Computed values

FePt6Ni [P4/mmm], +3% biaxial strain in the (001) plane by PBEsol → lattice constant a 5.595 Å, c-axis lattice parameter 7.376 Å, ρ 18.49 g/cm^3, average nearest-neighbour interatomic distance 2.703 Å, shortest Fe–X distance (X in the first shell) 2.702 Å, maximum distance from Fe to its first-shell neighbors 2.797 Å